Computed values

## Sc4RhGa3 in P4/mmm, (110) slab, 7.0 Å thick film
r2SCAN+SOC results
computed band gap: 0.00 eV

## Al2O3 in C2/c, (001) slab, 11.6 Å thick film
DFT-r2SCAN results
ionization potential: 6.55 eV

## scheelite LaNbO4
DFT-r2SCAN results
remark: doubtful: the cell is unstable against strain in DFT
elastic constant C11: 195.6 GPa
elastic constant C12: 121.7 GPa
elastic constant C13: 72.81 GPa
elastic constant C33: 166.3 GPa
elastic constant C44: 36.63 GPa

## Ba3SrCa2O6 in P-62m
optB88-vdW results
remark: doubtful: it includes the strain energy of another functional's geometry
energy of formation: -3.02 eV per atom

## B2 RuAl in Pm-3m, point defect Au_Al, 1/16 substitution
DFT-PBEsol results
density of states within about 0.4 eV of the Fermi level: 0.793 states/eV per atom

## Rh2CuAl8 in C2/m, (010) slab, 6.8 Å thick film
DFT-r2SCAN results
computed band gap: 0.00 eV

## CdI2 in R-3m, freestanding sheet, 3 ML
rVV10 results
ionization potential: 6.37 eV

## NaCd4As3 in R-3m, point defect In_Cd (4-fold site), 1/16 substitution
DFT-PBEsol results
density of states within about 0.4 eV of the Fermi level: 0.119 states/eV per atom

## RuNi5Al6 in Cmmm, (010) slab, 18.4 Å thick film
DFT-PBEsol results
surface energy: 1.86 J/m²

## Pb2CdSe2Te in Immm, (010) slab, 12.1 Å thick film
r2SCAN+rVV10+SOC results
remark: doubtful: it includes the strain energy of another functional's geometry
surface energy: 0.29 J/m²

## Ba2PbBr3I3 in P-62m
DFT-HSE06 results
energy of formation: -1.82 eV per atom

## ZrSn2S2Se4 in Cm, freestanding sheet, 2 ML
DFT (LDA) results
remark: doubtful
ionization potential: 6.22 eV

## In2CuMnS4 in I-42m, point defect Tl_In, 1/8 substitution
DFT-PBEsol results
substitution energy: 0.16 eV

## ST12 Ge, (100) slab, H-terminated 14.8 Å slab
DFT-HSE06 results
computed band gap: 1.53 eV

## MgY3Pd2CuAl2 in Amm2, (110) slab, 3.8 Å thick film
HSEsol results
computed band gap: 0.00 eV

## Mo3AsP2 in R32
DFT-r2SCAN results
density of states within about 0.4 eV of the Fermi level: 0.407 states/eV per atom
energy of mixing from MoP and MoAs in the P-6m2 structure: 18.88 meV/atom